* monoclinic ordered Ga₁.₅Al₀.₅Se₀.₅Te₁.₅S (Cm): r²SCAN enthalpy of mixing ΔH_mix from the Cm end members Ga₃AlSeTe₅ and Ga₃AlSeS₅ 58.51 meV/atom